Simulation summary

Formula  Space group  System  Functional  Remark  ²⁷Al isotropic hyperfine coupling constant [MHz]  Axial part b of the aluminum-27 hyperfine interaction (A∥ = A_iso + 2b) [MHz]
alpha-Al₂O₃  R-3c, no. 167  C–Mg defect pair (C_{Al}–Mg_{Al}), charge +2, spin 1, about C1 symmetry, nucleus: Al with 6 O at 1.79 to 2.01 Å, 3.3 Å from the atom with the most spin  PBEsol on HSE06 geometries  the isotropic part lacks core polarization  -10.6  0.42
AlN  -  substitutional Co on the Al site, charge -2, spin 1, about C1 symmetry, nucleus: Al with 4 N at 1.88 to 1.89 Å, 5.02 Å from the atom with the most spin  HSE  the isotropic part lacks core polarization  2.83  0.35